palmierite-type Ba3Nb2O8 (R-3m, rhombohedral) by HSE06+BSE -> lowest direct exciton binding energy 1.136 eV, energy of the first bright exciton 5.216 eV, index of refraction n at a wavelength of 589 nm accounting for electron-hole attraction 1.984
Ba2CuFeO3S (P4/nmm, tetragonal), -3.6% biaxial strain in the (100) plane by PBEsol -> calculated bandgap energy 0.00 eV
Fe3CoPdMn (P3m1), at 20 GPa by HSE06 -> volume per atom 12.0 A^3/atom
RbMg4P3 (R-3m, rhombohedral) by PBEsol -> hole effective mass m_h* harmonically averaged over directions 0.401 mₑ
CuNiCo2O4 (P2/m, monoclinic) by LDA -> near-Fermi-level density of states (DOS, window half-width ≈ 0.2 eV) 0.433 states/eV per atom
LaGa2 (P6/mmm, hexagonal), +2% uniaxial strain along [1-100], other dimensions held by PBEsol (remark: without LO-TO splitting) -> ω_max(Γ) 239 cm⁻¹
LiScSn2O6 (R3, rhombohedral) by PBEsol -> elastic modulus C33 221.5 GPa, elastic modulus C44 76.30 GPa, Hill-averaged Poisson ratio 0.278, longitudinal sound speed in the polycrystalline material 6.573 km s⁻¹, transverse wave speed c_T in a polycrystalline solid 3.644 km s⁻¹, θ_D from the mean sound velocity 535.2 K
Ru2CoAl (P4/mmm, tetragonal) by r2SCAN -> bulk modulus K 230 GPa